Calculated properties

Formula & Space group & System & Functional & m_Ir at the TS [Bohr magnetons] & Transition-state relaxation volume [Å³] & d$_{min}$(Ir-Si) at the TS [Å] & d$_{min}$(Ir-Ti) at the TS [Å] \\
\hline
TiSi2 & Cmcm & Ir migration by the interstitial mechanism, axes a < c < b & r2SCAN & 0 & 26.7 & 2.27 & 2.69 \\